First-principles data

Ir in Fm-3m, kink in the B step (close-packed, with a triangular microfacet) on the (111) surface, unreconstructed, from the vicinal (17 19 9) surface with kinks 12.2 Å apart and terraces 7.8 Å wide; GGA-PBEsol; kink relaxation energy (unrelaxed minus relaxed) 78 meV; additional missing neighbours per kink compared with the unkinked step (within 3.25 Å) 1